Calculated properties

Formula & Symmetry & System & Theory & Remark & Isotropic ¹²¹Sb hyperfine coupling a [MHz] & Axial ¹²¹Sb hyperfine coupling b (A∥ = a + 2b) [MHz] \\
\hline
diamond cubic Si & Fd$\bar{3}$m, cubic & pair made of a substitutional Sb atom and a substitutional Au atom ($\mathrm{Sb_{Si}}$–$\mathrm{Au_{Si}}$), charge +1, spin 1/2, about Cs symmetry, nucleus: Sb with 3 Si at 2.53 to 2.54 Å and 1 Au at 2.61 Å, part of the defect, 4.08 Å from the atom with the most spin & r2SCAN on HSE06 geometries & the ground state is unsure; the isotropic part lacks core polarization; in a test radical the isotropic part was over 25% off the all-electron value & -34.4 & 7.49 \\